First-principles data

## TaGaSi (Cmcm), (010) surface
r2SCAN results
adsorption energy of intact H2 (r²SCAN): -0.06 eV

## Zr3NaSe6 (0001) surface (P-31m)
r2SCAN results
adsorption energy of intact H2 (r²SCAN): -0.08 eV